| Compound | Symmetry | System | Theory | Result | expt. |
|---|---|---|---|---|---|
| monoclinic HfSnO4 | P2/c | temperature: 300, grain: 20 | DFT-HSE06 | phonon thermal conductivity along c at room temperature from Boltzmann transport calculations with the HSE06 hybrid functional 18.56 W/(m K) | - |
| TiAl5 | P2/m | spin-orbit: if heavy | linear response in r2SCAN | electron-phonon coupling constant 0.37 | - |
| hexagonal TiO | P63/mmc | - | r2SCAN+U | density ρ 5.31 g/cm³; energy relative to the most stable decomposition products 101 meV atom⁻¹ | TiO (B1, Fm-3m): density 4.98 g/cm³ (298 K) |
| orthorhombic CrO2 | Pbca | - | r2SCAN+U | ΔHf -2.01 eV atom⁻¹ | CrO2 (P42/mnm): formation enthalpy -139.2 kcal/mol (298 K) |
| Ba2AgCd2V3O12 | I41/acd | - | DFT-r2SCAN | ΔHf -2.39 eV atom⁻¹ | - |
| monoclinic ZrSeS2 | P21/m | carriers: electrons | DFT-HSE06 | smallest HSE06 direct gap between the first and second conduction bands near the band edge (up to 5 eV) 0.26 eV; HSE06 limited electron DOS mass 0.56 m₀ | - |
| orthorhombic Y2AlTeSeBr3Cl2 | Pcc2 | - | DFT-r2SCAN | volume 34.2 Å³ per atom | - |
| CdZn4S5 | R3m | temperature: 300 | DFT-r2SCAN | κL,c(300 K) from DFT (r2SCAN) + phonon BTE 8.35 W/(m K); increase in κL from natural abundance to isotopically pure at room temperature in r2SCAN 5.4 % | - |
| cubic NiAlGe | F-43m | - | DFT-r2SCAN | density ρ 6.02 g/cm³; energy relative to the most stable decomposition products 27 meV atom⁻¹; crystal binding energy relative to isolated atoms 4.46 eV atom⁻¹; density of states at the Fermi energy 0.33 per eV per atom | - |
| monoclinic Cs2VSe3 | C2/m | - | DFT-r2SCAN | ΔHf -1.29 eV atom⁻¹ | - |
| orthorhombic RaSnSeS2 | Pnma | - | DFT-r2SCAN | r2SCAN electron-phonon coupling constant λ at a doping of 0.1 electrons per atom 0.91; logarithmic moment ω_log of the r2SCAN Eliashberg spectral function at a doping level of 0.1 e⁻/atom 10.5 meV; superconducting Tc from an anisotropic r2SCAN calculation with 0.1 extra electrons/atom 7.3 K; r2SCAN superconducting Tc for n-type doping of 0.1 electrons/atom 7.2 K | - |
| hexagonal Sc2Mg3Ga2B8 | P-6m2 | - | DFT-r2SCAN | density ρ 3.68 g/cm³; crystal binding energy relative to isolated atoms 4.88 eV atom⁻¹; density of states at the Fermi energy 0.281 per eV per atom | - |